crystal  symmetry  case  theory  remark  result  experiment
Nb3Ni  Pm-3n, no. 223  -  r2SCAN  -  ρ(300 K) for 8 nm × 8 nm wire (r2SCAN, SOC-corrected where applicable) 115.4 μΩ cm; electron transport relaxation time τ_tr at room temperature (Drude model, r2SCAN, incl. any SOC correction) 4.8 fs; Ziman resistivity ρ_e-ph at T = 77 K (r²SCAN plus SOC correction, if any) 15.69 μΩ cm; unscreened free-carrier plasma energy (r2SCAN meta-GGA, any SOC correction included) 3.23 eV; relative increase in electron-phonon resistivity with temperature at room temperature in r²SCAN (spin-orbit correction included, if any) 0.360 % per K; ratio of worst-direction to best-direction resistivity in r2SCAN, after any SOC correction 1.00  -
HfO2  Pca21  -  r2SCAN  -  formation energy from the elements -3.78 eV/atom  HfO2 (phase not stated): formation enthalpy = -271.1 kcal/mol (298 K)
Cu4GeO4  P42/n, no. 86  -  r2SCAN's bands fitted to HSE06's (with spin-orbit coupling)  -  energy gap E_g of the band structure used, at the HSE06+SOC level 1.73 eV  -
Gd3GaS6  Cmc21, no. 36  -  r2SCAN  the magnetic order is undecided  magnetization M 0.00 Bohr magnetons per atom  -
TiSn3O8  Immm, no. 71  -  HSE06  -  magnetization M 0.00 Bohr magnetons per atom  -
Bi2In3S7  Cmc21, no. 36  -  r2SCAN+rVV10  -  formation energy from the elements -0.52 eV/atom  -
TlYSe2  R-3m, no. 166  -  DD-r2SCANH with spin-orbit coupling  -  DD-r²SCANH direct–fundamental gap difference E_g,dir − E_g 0.89 eV  -
PbS2  R-3m, no. 166  wavelength: 355, thickness: 2000, diameter: 80, bias: 5, gap: HSE06, bands: semilocal, permittivity: 17  a photodiode's simulation (drift-diffusion from r2SCAN+rVV10 and HSE06, with an input set by hand)  with an input set by hand  photodiode 3 dB bandwidth 4.57 GHz; photodiode quantum efficiency (QE) at 355 nm 100 %; bandwidth-efficiency product 4.57 GHz; J_sat 351.8 A/cm²  -
NbO2I  Pnma, no. 62  -  r2SCAN+D4  -  formation energy from the elements -2.24 eV/atom  -
Tl3NbSe4  I-43m, no. 217  (110)-oriented surface  r2SCAN+rVV10  may be polar  E_surf 0.60 J/m²  -
NaBa4Al2B8O18Br3  P42nm, no. 102  -  r2SCAN0, of the electrons alone, at long wavelengths  -  Δn 0.020; refraction index 1.662  -
GeSi7  P-43m, no. 215  -  time-dependent LDA  -  position of the main maximum of −Im(1/ε) in TD-DFT 16.6 eV  -
BaSnI4  P2/c, no. 13  -  r2SCAN's bands fitted to HSE06's (with spin-orbit coupling)  -  energy gap E_g of the band structure used, at the HSE06+SOC level 3.01 eV  -
Cu2SiTe2S  Imm2, no. 44  -  r2SCAN  -  V/N 22.8 A^3/atom  -
La3HfO  Pm-3m, no. 221  -  r2SCAN+rVV10  -  V/N 25.8 A^3/atom  -
CeCdV2O8  I-4m2  (310) surface  r2SCAN+U  may be polar  E_surf 0.69 J/m²  -